Calculated properties

Formula; Space group; Case; Method; Remark; Energetic preference for the best step site over the best terrace site (positive for accumulation at steps) [eV]; Step energy change Δβ per unit length (Ga moved from terrace to step) [meV/Å]; Dilute-limit Boltzmann estimate of log10(best step site occupancy/best terrace site occupancy) at 25 °C; Dilute-limit Boltzmann estimate of log10(best step site occupancy/best terrace site occupancy) at 200 °C; Dilute-limit Boltzmann estimate of log10(best step site occupancy/best terrace site occupancy) at 400 °C
Cu; Fm-3m; solute Ga on the (111) surface, unreconstructed, with the B step (close-packed, with a triangular microfacet), on the vicinal (332) surface with terraces 11.7 Å wide, one Ga per 7.6 Å of step; RPBE on rescaled PBEsol geometries; "the same calculation in r2SCAN+rVV10 missed its lab check; sensitive to the k-mesh; the binding is too near zero to tell its sign"; 0.04; -5; 0.6; 0.4; 0.3